Simulation summary

We ran HSE06 hybrid DFT on interstitial C near the interface of nitrided SiO2 on the polar faces of 4H-SiC (2.2 Å into the amorphous SiO2 from interface 2, the C face, (000-1), of 4H-SiC against nitrided SiO2, bonded to 1 O + 1 Si at charge +2, bonded to 1 O + 2 Si at charge -2) (remark: one site in one model; a metastable level; includes a wider rearrangement of the stack; not converged with the cell's size; this method missed its lab check; includes rebonding) and found that its fixed-geometry +2 → +1 level above the valence-band edge of 4H-SiC is 2.84 eV, its lattice relaxation energy following the vertical +2 → +1 transition is 1.31 eV and its ΔQ (+2/+1) is 7.7 amu^½ Å.